Compound	Space group	Theory	Incompressibility [GPa]
Al$_3$S$_4$	Fd$\bar{3}$m, #227	DFT-PBEsol	88